{"compound": "SnSrNa2Cl6", "space_group": "R3", "method": "HSE06", "ΔEf [eV atom⁻¹]": -1.87}
{"compound": "PdKCsI3Cl", "space_group": "Pm", "method": "HISS", "mean atomic volume [Å3/atom]": 43.2}
{"compound": "In3NAsSb", "space_group": "P3m1", "system": "-1% uniaxial strain parallel to [1-100]", "method": "MACE-MPA-0 (machine-learned potential)", "energy difference ΔE with respect to the unstrained lattice [meV/atom]": 0.325, "uniaxial stress σ (positive in tension) [GPa]": -0.405}
{"compound": "TiTlAu3S4", "space_group": "P-43m", "method": "vdW-DF3-opt2", "frequency of the highest optical mode at Γ in the computed cell [cm⁻¹]": 383.6}
{"compound": "In2Ga4AsN3Sb2", "space_group": "P1", "method": "HSE06", "calculated band-gap energy [eV]": 0.00}
{"compound": "Co4Al3Ti", "space_group": "Im-3m", "method": "PET-OMat-S (machine-learned potential)", "bulk modulus [GPa]": 172}
{"compound": "CuGe2Sb3", "space_group": "Imm2", "method": "r²SCAN", "mass per unit volume [g cm⁻³]": 5.729, "mean nearest-neighbour (NN) spacing [angstrom]": 2.561, "a-axis length [angstrom]": 4.287, "unit cell dimension b [angstrom]": 12.82, "lattice constant c [angstrom]": 6.055, "Sb-site bond length averaged over the 4 nearest neighbours [angstrom]": 2.625}
{"compound": "Nb4Si3GeS4", "space_group": "I-42m", "method": "rev-vdW-DF2", "remark": "doubtful: it includes the strain energy of another functional's geometry", "ΔEf [eV atom⁻¹]": -0.76}
{"compound": "Ca2ZrTiO6", "space_group": "C2/m", "method": "PBEsol", "mean atomic volume [Å3/atom]": 12.0}
{"compound": "TlRb2SbO4", "space_group": "Imm2", "method": "PBEsol", "conduction-band effective mass [m0]": 0.73}
{"compound": "ordered SrMg0.5Zn0.5", "space_group": "R3m", "method": "HSE06", "remark": "without LO-TO splitting", "ω_max(Γ) [cm⁻¹]": 222}
{"compound": "ordered Sc0.75Al0.25N", "space_group": "I4/mmm", "system": "+0.5% (001) biaxial strain", "method": "SevenNet-l3i5 (machine-learned potential)", "energy difference ΔE with respect to the unstrained lattice [meV/atom]": 0.661, "average in-plane normal stress (+ tensile, − compressive) [GPa]": 1.928}
{"compound": "MgCu2SiS2Te2", "space_group": "Fmm2", "method": "MACE-MPA-0 (machine-learned potential)", "Debye temperature from elastic wave velocities [K]": 239.0}
{"compound": "ordered Cs0.5Rb0.5Te", "space_group": "Pmc2_1", "method": "PET-OMAD-S (machine-learned potential)", "polycrystalline transverse sound velocity [km/s]": 1.302, "Debye temperature from elastic wave velocities [K]": 125.5}
{"compound": "MoSi2-type PdZr2", "space_group": "I4/mmm", "system": "strained +3% in shear between [110] and [001]", "method": "OFR2", "calculated band-gap energy [eV]": 0.00}
{"compound": "Li2Rb2GeO4", "space_group": "C2/m", "method": "PBEsol", "ΔEf [eV atom⁻¹]": -1.66}
{"compound": "ilmenite-type CuVO3", "space_group": "R-3", "method": "LDA", "ΔEf [eV atom⁻¹]": -2.02}
{"compound": "FeNaO3", "space_group": "R-3", "method": "BEEF-vdW", "calculated band-gap energy [eV]": 0.90}
{"compound": "Sc3Sb2Se", "space_group": "Immm", "system": "-3.6% uniaxial strain parallel to [100]", "method": "r²SCAN", "mean atomic volume [Å3/atom]": 23.4}
{"compound": "AlCuRhHf", "space_group": "F-43m", "method": "HSE06", "remark": "without LO-TO splitting", "ω_max(Γ) [cm⁻¹]": 254}
{"compound": "ordered Ga0.5Al0.5Sb", "space_group": "P-4m2", "method": "LDA", "ΔEf [eV atom⁻¹]": -0.14}
{"compound": "ScInAl2N4", "space_group": "R-3m", "system": "-3.6% biaxial strain in the (0001) plane", "method": "r²SCAN", "energy difference ΔE with respect to the unstrained lattice [meV/atom]": 50.78, "average in-plane normal stress (+ tensile, − compressive) [GPa]": -23.56}
{"compound": "ZnIrLa", "space_group": "P-6m2", "system": "under uniaxial strain of +2.4% in the [1-100] direction, other dimensions fixed", "method": "rev-vdW-DF2", "remark": "without LO-TO splitting", "ω_max(Γ) [cm⁻¹]": 189}
{"compound": "GaZnN2", "space_group": "P-4m2", "method": "BEEF-vdW", "DOS within ~0.4 eV of EF [states/eV per atom]": 0.520, "frequency of the highest optical mode at Γ in the computed cell [cm⁻¹]": 611.8}
{"compound": "GaAlAuPt3Mg4", "space_group": "P1", "method": "PBEsol", "polycrystalline longitudinal elastic wave velocity vl [km/s]": 4.225, "polycrystalline transverse sound velocity [km/s]": 2.211, "Debye temperature from elastic wave velocities [K]": 283.2}
{"compound": "ordered Ge0.5Si2.5C", "space_group": "R3m", "method": "PBEsol", "DOS within ~0.2 eV of EF [states/eV per atom]": 0.215}
{"compound": "ordered Zn0.5Cd0.5At2", "space_group": "I-4", "system": "1:1 superlattice", "method": "PBEsol", "static dielectric constant ε0": 8.4}
{"compound": "InNi2Zn", "space_group": "P4/mmm", "method": "HSE06", "ΔEf [eV atom⁻¹]": -0.19}
{"compound": "Sn2GeSiO8", "space_group": "Imm2", "method": "PBE0", "calculated direct band gap [eV]": 4.302}
{"compound": "AlInPSb", "space_group": "R3m", "method": "WC", "DOS within ~0.2 eV of EF [states/eV per atom]": 0.067}
{"compound": "Mg4PbTe2SSe2", "space_group": "Cm", "method": "PET-OMAD-S (machine-learned potential)", "ΔEf [eV atom⁻¹]": -0.94}
{"compound": "V3N", "space_group": "P6_322", "system": "using the W3N cell parameters", "method": "MS-B86bl", "DOS within ~0.2 eV of EF [states/eV per atom]": 1.065}